PBE gives Fe2PtNi in Pmmm a magnetic moment per atom of 1.60 μB per atom.
rev-vdW-DF2 predicts that MoSSe in P3m1 has a bulk modulus B$_{0}$ of 52 GPa.